DFT results

formula	space group	system	method	remark	incompressibility [GPa]	expt.
Ni2GaS3	Cm	Cm order	PET-OMat-S (machine-learned potential)	-	82	-
orthorhombic CCo2	Pbcn, No. 60	in the unit cell of Co2N	SevenNet-l3i5 (machine-learned potential)	-	261	-
monoclinic Hf3N7V4	C2/m, No. 12	-	MACE-MPA-0 (machine-learned potential)	-	214	-
orthorhombic Ba3I2Si	Immm, No. 71	-	PET-MAD-S 1.6 (machine-learned potential)	-	20	-
cubic Ag5La	F-43m, No. 216	-	hybrid DFT (HSE06)	-	75	-
tetragonal O4SiSr2	I4/mmm, No. 139	-	DFT-LDA	-	154	-
Pt5Ag3	Amm2	-	PET-OMat-S (machine-learned potential)	-	172	-
monoclinic HfN4Zn2Zr	P2/m, No. 10	-	DFT (PBEsol)	-	207	-
trigonal C4HfSiTa2	P3m1, No. 156	in the unit cell of Ta2TiSiC4	PET-OMat-S (machine-learned potential)	-	220	-
orthorhombic Ga2O2SnTi5	Amm2, No. 38	-	MACE-MPA-0 (machine-learned potential)	doubtful: the cell is unstable against strain in DFT	125	-
rhombohedral Cd4S4SeZn	R3m, No. 160	-	Stillinger-Weber (force field)	-	64	-
Cs-I	-	-	DFT (PBEsol)	-	2	bulk modulus = 1.63 GPa (298 K)
cubic AsIn	Pa-3, No. 205	-	PET-OMat-S (machine-learned potential)	-	46	AsIn (4-coordinated, F-43m): bulk modulus = 59.2 GPa
monoclinic Al4AsNP2	Pm, No. 6	in the unit cell of Ga4NP2As	DFT (PBEsol)	-	90	-
tetragonal Cs2FH4In	P4/mmm, No. 123	-	SevenNet-0 (machine-learned potential)	-	16	-
rhombohedral Ag2InLa4Zn	R-3m, No. 166	-	PET-MAD-S 1.6 (machine-learned potential)	-	50	-
tetragonal AlNNb	P4/nmm, No. 129	-	BEEF-vdW	doubtful: the cell is unstable against strain in DFT	169	-
tetragonal As4CdGa2Ge	I-42m, No. 121	-	PET-OMat-S+D3(BJ) (machine-learned potential)	-	61	-
rhombohedral Pd4Pt3	R3, No. 146	-	PET-OMat-S (machine-learned potential)	-	199	-
rhombohedral Co4NbTi	R3m, No. 160	-	PET-OMat-S (machine-learned potential)	-	195	-
cubic In4Ni	Im-3m, No. 229	-	optB88-vdW	-	50	-
rhombohedral HfLu2O6Sr	R-3, No. 148	in the unit cell of SrLa2HfO6	DFT (PBEsol)	-	86	-
orthorhombic Ba3Ga2Ge2	Immm, No. 71	-	hybrid DFT (HSE06)	-	36	-
trigonal Lu6O6S2Se	P-31m, No. 162	-	MACE-MPA-0 (machine-learned potential)	-	123	-
NbMo4Co	F-43m	on the lattice of NbFe4Co	DFT (r2SCAN)	-	525	-
hexagonal Li3Ru2Y	P6/mmm, No. 191	-	DFT (PBEsol)	-	76	-
tetragonal In6ScY	P4/mmm, No. 123	-	PET-MAD-S 1.6 (machine-learned potential)	-	55	-
cubic CoNi2Si	F-43m, No. 216	-	DFT (r2SCAN)	-	247	-
hexagonal Fe3GeMn2	P63/mmc, No. 194	-	PET-OMat-S (machine-learned potential)	-	187	-
Al6AsN5	P31m	-	DFT (r2SCAN)	-	174	-
orthorhombic Cd2LaPt	Cmcm, No. 63	-	PET-MAD-S 1.6 (machine-learned potential)	-	71	-
monoclinic AlCuHg2Se4	Cm, No. 8	-	PET-OMAD-S (machine-learned potential)	-	52	-